Task: estimate the optB86b-vdW result for monoclinic HfTiTe₄ (space group No. 10).
Answer: density of states within about 0.2 eV of the Fermi level 0.398 states/eV per atom

Q: What does r²SCAN give for the monoclinic Sc₆As₂S (110) surface (space group No. 12) (3.5 Å slab)?
A: The density of states within about 0.2 eV of the Fermi level is 1.252 states/eV per atom.

Q: What does GGA-PBEsol give for the orthorhombic TiVGe (100) surface (space group No. 62) (13.2 Å slab) (remark: doubtful: the cells may be in different spin or electronic states, so their differences needn't come from the stated change)?
A: The density of states within about 0.2 eV of the Fermi level is 0.816 states/eV per atom.

Task: estimate the GGA-PBEsol result for the tetragonal WRu₃ (100) surface (space group No. 139) (9.5 Å slab).
Answer: density of states within about 0.2 eV of the Fermi level 1.068 states/eV per atom

Task: estimate the r²SCAN result for the monoclinic YWO₄ (010) surface (space group No. 15) (10.9 Å slab).
Answer: density of states within about 0.2 eV of the Fermi level 0.481 states/eV per atom

Task: estimate the MGGAC result for the tetragonal ZrRhAu (100) surface (space group No. 107) (8.5 Å slab).
Answer: density of states within about 0.2 eV of the Fermi level 0.612 states/eV per atom

Q: What does r²SCAN give for the (10-10) surface of Sn3BiTe4 (space group R-3m) (5.3 Å film)?
A: The density of states within about 0.2 eV of the Fermi level is 0.271 states/eV per atom.

Q: What does GGA-PBEsol give for the (010) surface of Ca6PdAu5 (space group Cmmm) (22.6 Å film)?
A: The density of states within about 0.2 eV of the Fermi level is 0.648 states/eV per atom.